Simulation summary

Y4RuIr2 in R-3m, neutral H interstitial, 28-atom cell by HSE12s -> DOS within ~0.4 eV of EF 0.434 states/eV per atom
tetragonal K2NaIrCl6 in No. 87, neutral K vacancy defect (Vac_K), 30-atom cell by N12 -> net spin magnetic moment per cell 1 μ_B, maximum site-projected spin moment 0.274 μ_B
trigonal MgZn2N2(11-20) surface in No. 164, 5.0 Å film by HSE06 -> VBM depth below vacuum 5.21 eV
Hf2TaSSe5 in Cm, sheet, 1 layer by rVV10 -> heat of formation -1.04 eV/atom